Calculated properties

r2SCAN on r2SCAN+rVV10 geometries run on HfO2(001) (monoclinic, hydroxylated, bridging OH at 7.6 nm⁻²), O atom (in C5HF6O2; bonded to C; accepting 2 H bonds from O) of reacted hexafluoroacetylacetone (enol) (split into C5HF6O2 (on Hf) and H (on O)), surface concentration Γ = 0.95 nm⁻² (remark: other products may be lower) finished: Bader charge of O (ground state) = -1.19 e, Bader charge of O (with the core hole, counting its charge) = -0.72 e, adsorbate's gain of Bader electrons with the core hole (which overstates the charge transfer) = 0.13
r2SCAN run on monoclinic ZrO2, Cl-vacancy pair (Cl_{O}–Va_{O}), defect charge +1, O site with CN = 3, host d(O–Zr) = 2.05–2.16 Å finished: Bader charge of O (one atom 3.9 Å from the defect's centre) = -1.31 e, Bader charge of O (one atom 4.0 Å from the defect's centre) = -1.34 e, Bader charge of O (one atom 4.2 Å from the defect's centre) = -1.33 e, Bader charge of O (one atom 4.3 Å from the defect's centre) = -1.31 e, Bader charge of O (one atom 4.8 Å from the defect's centre) = -1.34 e
r2SCAN run on SiO2 in P41212, no. 92, α-cristobalite structure finished: Bader charge of O (on the site beside 2 Si) = -1.64 e, Bader charge of Si (on the site beside 4 O) = 3.27 e